DFT results

| Crystal | Functional | Remark | Result |
|---|---|---|---|
| R-3m RbLaO2(10-14) on F-43m AlAs(110) | r²SCAN+rVV10 | - | ideal work of separation (W_sep) 0.730 J m-2; minimum distance across the interface d_min 1.73 angstrom; interface dipole -2.19 eV |
| P63/mmc WSe2(0001) on Fm-3m NaCl(100) | r²SCAN+rVV10 | - | ideal work of separation (W_sep) 0.243 J m-2; minimum distance across the interface d_min 3.61 angstrom; interface dipole 0.0290 eV |
| film of WC(10-10) on ScTaO4(110), fit 2 | r²SCAN+rVV10 | this method failed a lab check: work of separation | ideal work of separation (W_sep) 1.10 J m-2 |
| film of Mg(0001) on Co2Si(001) | r²SCAN+rVV10 | - | ideal work of separation (W_sep) 2.38 J m-2; minimum distance across the interface d_min 2.37 angstrom; Φ(film) − Φ(substrate) -0.894 eV |
| film of CsAu(110) on rhombohedral Al2O3(0001) | r²SCAN+rVV10 | - | ideal work of separation (W_sep) 1.15 J m-2; minimum distance across the interface d_min 2.50 angstrom; interface dipole -1.25 eV |
| film of NdSe(100) on PbZrO3(001) | r²SCAN+rVV10 | this method failed a lab check: work of separation | ideal work of separation (W_sep) 2.14 J m-2 |
| film of Sr2Nb2O7(010) on Ge(110) | r²SCAN+rVV10 | - | ideal work of separation (W_sep) 0.766 J m-2; minimum distance across the interface d_min 1.99 angstrom; interface dipole -1.04 eV |
| film of SrMnO3(100) on triclinic HfZrO4(001) [baddeleyite (001)] | r²SCAN+rVV10 | - | ideal work of separation (W_sep) 2.54 J m-2; minimum distance across the interface d_min 1.86 angstrom; interface dipole 1.29 eV |
| film of Fe3Si(110) on TaIr3(100), fit 3 | r²SCAN+rVV10 | - | ideal work of separation (W_sep) 5.11 J m-2; minimum distance across the interface d_min 2.36 angstrom; Φ(film) − Φ(substrate) -0.184 eV |
| film of CoSn(10-10) on Co2Si(101) | r²SCAN+rVV10 | - | ideal work of separation (W_sep) 3.79 J m-2; minimum distance across the interface d_min 2.21 angstrom; Φ(film) − Φ(substrate) -0.647 eV |
| film of LaTe(100) on BP(110), fit 2 | r²SCAN+rVV10 | this method failed a lab check: work of separation | ideal work of separation (W_sep) 1.36 J m-2 |
| film of Cu6Sn5(110) on Al(100) | r²SCAN+rVV10 | - | ideal work of separation (W_sep) 2.11 J m-2; minimum distance across the interface d_min 2.46 angstrom; Φ(film) − Φ(substrate) 0.133 eV |
| film of RuO2(110) on WC(10-10), fit 2 | r²SCAN+rVV10 | - | ideal work of separation (W_sep) 2.27 J m-2; minimum distance across the interface d_min 1.39 angstrom; Φ(film) − Φ(substrate) 0.0831 eV |
| Pm-3m CsPbCl3(100) on P4mm BaTiO3(100) | r²SCAN+rVV10 | - | ideal work of separation (W_sep) 1.13 J m-2; minimum distance across the interface d_min 2.55 angstrom; interface dipole 0.152 eV |
| P-3m1 CaCd2Sb2(0001) on Fm-3m Li2O(111) | r²SCAN+rVV10 | - | ideal work of separation (W_sep) 0.469 J m-2; minimum distance across the interface d_min 2.35 angstrom; interface dipole 1.61 eV |
| film of PaN(111) on Ru(0001) | r²SCAN+rVV10 | - | ideal work of separation (W_sep) 5.26 J m-2; minimum distance across the interface d_min 2.44 angstrom; Φ(film) − Φ(substrate) -1.83 eV |
| film of hexagonal La(0001) on GaSe(0001) [P63/mmc] | r²SCAN+rVV10 | this method failed a lab check: work of separation | ideal work of separation (W_sep) 1.49 J m-2 |
| film of Se(10-10) on rhombohedral InSe(0001) | r²SCAN+rVV10 | - | ideal work of separation (W_sep) 0.206 J m-2; minimum distance across the interface d_min 3.35 angstrom; interface dipole 0.000263 eV |
| film of Cu(100) on SrTiO3(100) | r²SCAN+rVV10 | this method failed a lab check: work of separation | ideal work of separation (W_sep) 1.35 J m-2 |
| Cmmm BiTi8O7(010) on Fm-3m Au(111) | r²SCAN+rVV10 | - | ideal work of separation (W_sep) 1.95 J m-2; minimum distance across the interface d_min 2.90 angstrom; Φ(film) − Φ(substrate) -2.16 eV |
| P-421c Pd4S(100) on Fm-3m CaO(100) | r²SCAN+rVV10 | this method failed a lab check: work of separation | ideal work of separation (W_sep) 1.43 J m-2 |
| film of LiZnN(110) on BaSnO3(110), fit 2 | r²SCAN+rVV10 | - | ideal work of separation (W_sep) 1.58 J m-2; minimum distance across the interface d_min 1.78 angstrom; interface dipole -0.389 eV |
| film of Sr3GeO(010) on ScNbO4(010) | r²SCAN+rVV10 | - | ideal work of separation (W_sep) 1.32 J m-2; minimum distance across the interface d_min 1.98 angstrom; interface dipole -1.08 eV |
| R-3m Ba3As2O8(01-12) on P42/mnm SnO2(100) | r²SCAN+rVV10 | - | ideal work of separation (W_sep) 1.15 J m-2; minimum distance across the interface d_min 2.10 angstrom; interface dipole -2.24 eV |
| film of LiOH(001) on tetragonal BaTiO3(100) | r²SCAN+rVV10 | - | ideal work of separation (W_sep) 0.689 J m-2; minimum distance across the interface d_min 1.66 angstrom; interface dipole -2.08 eV |
| film of Sr4As2O(001) on SiC2N4(100) | r²SCAN+rVV10 | - | ideal work of separation (W_sep) 0.604 J m-2; minimum distance across the interface d_min 2.44 angstrom; interface dipole -2.64 eV |
| film of ZrRu(110) on SrPd2(110) | r²SCAN+rVV10 | - | ideal work of separation (W_sep) 2.92 J m-2; minimum distance across the interface d_min 2.56 angstrom; Φ(film) − Φ(substrate) 0.505 eV |
| film of CoGe2(110) on Li3N(10-10) | r²SCAN+rVV10 | this method failed a lab check: work of separation | ideal work of separation (W_sep) 1.47 J m-2 |
| film of Zr3GeO8(001) on ferroelectric orthorhombic HfO2(100) | r²SCAN+rVV10 | - | ideal work of separation (W_sep) 3.42 J m-2; minimum distance across the interface d_min 2.14 angstrom; interface dipole -0.196 eV |
| I4/m Nb4N5(001) on Fm-3m TaN(100) | r²SCAN+rVV10 | - | ideal work of separation (W_sep) 3.54 J m-2; minimum distance across the interface d_min 2.15 angstrom; Φ(film) − Φ(substrate) -0.0407 eV |
| film of Li(100) on TaSi2(0001) | r²SCAN+rVV10 | - | ideal work of separation (W_sep) 1.87 J m-2; minimum distance across the interface d_min 2.35 angstrom; Φ(film) − Φ(substrate) -1.20 eV |
| film of HfGe2(010) on SrH2(001), fit 3 | r²SCAN+rVV10 | this method failed a lab check: work of separation | ideal work of separation (W_sep) 1.44 J m-2 |